Calculated properties

Compound & Space group & Functional & Remark & Magnetic moment [μB/atom] \\
\hline
AuIrTa$_6$ & Pm$\bar{3}$, cubic & r2SCAN meta-GGA & - & 0.00 \\
MnTiN & P4/mmm & r2SCAN meta-GGA & - & 0.00 \\
Cu3NiO6 & R-3 & r2SCAN+U & - & 0.00 \\
Cs$_4$OHI$_3$ & P4mm, tetragonal & r2SCAN meta-GGA & - & 0.00 \\
Mn$_2$CoLiS$_4$ & I$\bar{4}$2m, tetragonal & r2SCAN meta-GGA & - & 0.75 \\
HgBe3O4 & P1 & r2SCAN+rVV10 & - & 0.00 \\
BiFe10O16 & C2/m & r2SCAN+U & - & 1.07 \\
NaBeSb & P213 & r2SCAN meta-GGA & - & 0.00 \\
ScPtTmO$_5$ & C2/c, monoclinic & r2SCAN meta-GGA & 4f moments left out & 0.00 \\
Ga$_2$ScNiS$_5$ & R3m, rhombohedral & r2SCAN+rVV10 & - & 0.00 \\
Ba2La3Ti2Nb2O15 & P-3c1 & r2SCAN meta-GGA & the magnetic order is undecided & 0.04 \\
TiAl$_2$S$_4$ & P$\bar{3}$m1, trigonal & r2SCAN+rVV10 & the magnetic order is undecided & 0.00 \\
Ni3ZrO5 & Pmma & r2SCAN+U & - & 0.00 \\
CuNi$_7$ & Fm$\bar{3}$m, cubic & r2SCAN meta-GGA & - & 0.58 \\
BaAlO2(O2) & C2221 & r2SCAN meta-GGA & the magnetic order is undecided & 0.17 \\
TiTl$_2$O$_5$ & Pnma, orthorhombic & r2SCAN+U+rVV10 & - & 0.00 \\
Fe$_2$Ni$_7$Si$_3$O$_{16}$ & R3m, rhombohedral & r2SCAN meta-GGA & - & 0.00 \\
Mg$_2$PbO$_4$ & P4$_1$22, tetragonal & HSEsol & - & 0.00 \\
Ga$_5$CoFe$_2$ & P4/mmm, tetragonal & r2SCAN meta-GGA & - & 0.38 \\
WNbSrTe$_5$ & P1, triclinic & r2SCAN meta-GGA & the magnetic order is undecided & 0.00 \\
GeB2Se5 & Pbcn & r2SCAN+rVV10 & - & 0.00 \\
Ni$_4$Mn$_2$Ba$_3$As$_6$ & I4/mmm, tetragonal & r2SCAN meta-GGA & - & 0.00 \\
RuHfScNi$_3$Ba$_6$O$_{18}$ & R3m, rhombohedral & r2SCAN+U & - & 0.00 \\
OsTm$_4$Te$_3$ & I4/mmm, tetragonal & r2SCAN+rVV10 & 4f moments left out & 0.00 \\
Pd$_2$NiF$_6$ & Pbca, orthorhombic & r2SCAN+U & - & 0.00 \\
SbB$_2$O$_6$C & P6$_3$/mmc, hexagonal & r2SCAN+rVV10 & - & 0.00 \\
Ni$_5$TiGe & P6$_3$/mmc, hexagonal & r2SCAN meta-GGA & - & 0.00 \\
RuAgS$_3$ & P2$_1$, monoclinic & r2SCAN+rVV10 & - & 0.00 \\
CrMn$_2$SbS$_6$ & C2/c, monoclinic & r2SCAN+rVV10 & the magnetic order is undecided & 0.70 \\
VNbAl$_2$Te$_6$ & C2/c, monoclinic & r2SCAN+rVV10 & - & 0.10 \\
Mo3N4 & Cmc21 & r2SCAN meta-GGA & - & 0.00 \\
Bi$_{12}$Rh$_3$Nb & R$\bar{3}$, rhombohedral & r2SCAN meta-GGA & - & 0.00 \\